When CrCo4Ga3 [P4/mmm] is calculated with r2SCAN, the Co–Ga nearest-neighbor distance is 2.46 Å and the Cr–Co nearest-neighbor distance is 2.46 Å.

We ran r2SCAN on Au5Sb [C2/m] and found that its dNN(Au–Au) is 2.89 Å and its Au–Sb nearest-neighbor distance is 2.95 Å.

When RaSr3Cl8 [I4/mmm] is calculated with r2SCAN+rVV10, the Sr–Cl nearest-neighbor distance is 3.03 Å and the Ra–Cl nearest-neighbor distance is 3.17 Å.

When LiSn2IBr4 [C2/m] is calculated with r2SCAN+rVV10, the Li–Br nearest-neighbor distance is 2.71 Å, the Sn–Br nearest-neighbor distance is 2.90 Å and the Sn–I nearest-neighbor distance is 3.30 Å.

When ZrAtBr3 [Cc] is calculated with r2SCAN+rVV10, the Zr–Br nearest-neighbor distance is 2.49 Å and the Zr–At nearest-neighbor distance is 2.79 Å.

When C6H12Cl6N8O2P6 [P-1] is calculated with r2SCAN+rVV10, the C–H nearest-neighbor distance is 1.09 Å, the C–O nearest-neighbor distance is 1.47 Å, the C–N nearest-neighbor distance is 1.50 Å, the P–N nearest-neighbor distance is 1.57 Å, the P–O nearest-neighbor distance is 1.57 Å and the P–Cl nearest-neighbor distance is 2.02 Å.

We ran r2SCAN+rVV10 on Sr2TbPaP4 [P2/m] and found that its Pa–P nearest-neighbor distance is 2.75 Å, its Tb–P nearest-neighbor distance is 2.85 Å and its Sr–P nearest-neighbor distance is 3.04 Å.

When TlOH [P21] is calculated with r2SCAN+rVV10, the O–H nearest-neighbor distance is 0.97 Å and the Tl–O nearest-neighbor distance is 2.44 Å.

We ran r2SCAN on La2Mg4RuAg [Amm2] and found that its La–Ru nearest-neighbor distance is 2.37 Å, its Mg–Ru nearest-neighbor distance is 2.78 Å, its Mg–Ag nearest-neighbor distance is 2.80 Å and its La–Ag nearest-neighbor distance is 3.01 Å.

We ran r2SCAN on BaGa2Al2 [I4/mmm] and found that its Ga–Al nearest-neighbor distance is 2.68 Å and its Ba–Al nearest-neighbor distance is 3.53 Å.

When CoMnPa2O8 [I-4] is calculated with r2SCAN+U, the Co–O nearest-neighbor distance is 1.88 Å, the Mn–O nearest-neighbor distance is 1.90 Å and the Pa–O nearest-neighbor distance is 2.20 Å.

We ran r2SCAN on La5AuSn3 [P63/mcm] and found that its La–Au nearest-neighbor distance is 3.14 Å and its La–Sn nearest-neighbor distance is 3.31 Å.